Simulation summary

amorphous In-Ga-Zn oxide (In:Ga:Zn = 3:1:1), In atom (bonded to 5 O; 3.15 Å from the defect) at interstitial H (charge +1; as a hydroxyl; nearest metals In at 2.6 Å, In at 2.6 Å, In at 2.8 Å, In at 2.9 Å and In at 3.1 Å); LAK on r2SCAN geometries (remark: such values missed their lab check, which had only other elements; a learned potential made the glass); ¹¹⁵In quadrupolar coupling constant C_Q: -310 MHz
dissociation of adsorbed CH3CH(CH)NC(CH3)N into adsorbed CH3CH(C)NC(CH3)N and H on Co(0001); optB88-vdW//rev-vdW-DF2 (remark: not checked against measurements); reaction energy with each species adsorbed separately: -0.24 eV
InGaZnO4 (P2/m), vacancy of In next to a vacancy of O, with its cations ordered, on the In site with 6 O neighbours at a mean 2.19 Å and the O site with 3 In + 1 Zn neighbours at a mean 2.12 Å, net spin 2 μB at charge +1 and 1 μB at charge 0; DD-r2SCAN + one-dimensional multiphonon theory with HSE06 coupling (remark: one charge is never the lowest (negative U); from an extrapolated curve; other routes probably dominate; such values missed their lab check badly, and real capture can be far faster); direct NMP electron capture cross section, 300 K, charge state +1: 2.7e-20 cm²
the reaction Al(CH3)3Cl* → Al(CH3)2Cl* + CH3* on Cu(111); rev-vdW-DF2 (remark: this method missed its lab check); intrinsic activation energy of the surface step, from the adsorbed reactant: 0.30 eV
(0001) face of beta-Si3N4 carrying 6.0 NH2 sites and 6.0 NH sites per nm², band of the symmetric C-H stretch of CH3 bonded to O (3 modes per cell) at the reacting site after the step N-H* + Hf(OMe)4 → N-Hf(OMe)3* + MeOH, lateral cell size 1.5 nm²; PBEsol (remark: the product may have lower forms); ⟨d⟩ of the stretching bonds: 1.112 Å
bare Ag(111), ordered monolayer of the thiol C2H6S (R-SH → RS* + ½ H2, R = ethyl), 3.97 molecules per nm², 2 per cell; BEEF-vdW on rev-vdW-DF2 geometries (remark: not checked against measurements; without the metal adatoms that real thiolates bind); average reaction energy per adsorbate (uncoated surface and gas as reference, negative = favourable): -0.42 eV
Li adatom on free-standing monolayer 2H-MoS2; rev-vdW-DF2; stable charge state at midgap Fermi level: 1 e
pristine Mo(110), reaction MoO2(acac)2 → MoO(acac)2* + O* (MoO2(acac)2 = bis(acetylacetonato)dioxomolybdenum), lateral cell area: 1.54 nm²; r2SCAN+rVV10 (remark: this method missed its lab check on barriers; a higher saddle may lie on the way; a lower path may exist; an unconfirmed saddle; other bonds change too); transition-state energy relative to the separated reactants: -6.34 eV; largest barrier from a minimum on the path itself: 0.00 eV